First-principles data

compound  system  method  remark  IR band intensity per simulation cell (electric field along the surface normal) [km/mol]
H-terminated Si(100)-(2×1) (one H per dimer atom)  band of the bend of BH bonded to B and Si (mixed with the torsion of BH2 bonded to B; wag of BH2 bonded to B; the lower in wavenumber of 2 such; one mode per cell) at the reacting site after the step Si-H* + B2H6 → Si-B2H5* + H2, computational cell 1.2 nm² in area  rev-vdW-DF2  not checked against measurements; the product may have lower forms  0.0
α-cristobalite SiO2(101) surface with 4.9 single silanol groups per nm²  band of the antisymmetric B-Cl stretch of Cl bonded to B (mixed with the skeletal bend at B bonded to two Cl and O; one mode per cell) at the reacting site after the step O-SiMe3* + BCl3 → O-BCl2* + SiMe3Cl (earlier: SiMe3(NMe2) binds at O-H and loses NMe2 as HNMe2), computational cell 1.6 nm² in area  DFT-PBEsol  not checked against measurements; the product may have lower forms  160
amorphous InGaZnO4 with a surface OH density of 6.9 nm⁻²  band of the skeletal bend at N bonded to two C and Si (mixed with the skeletal bend at SiH2 bonded to N and O; N-Si stretch of SiH2 bonded to N and O; the 2nd highest in wavenumber of 3 such; one mode per cell) at the reacting site before the step O-SiH2(NEt2)* + H2O → O-SiH2(OH)* + HNEt2 (earlier: SiH2(NEt2)2 binds at O-H and loses NEt2 as HNEt2), computational cell 1.2 nm² in area  r²SCAN+rVV10  not checked against measurements; one small patch, and a learned potential made the glass  0.4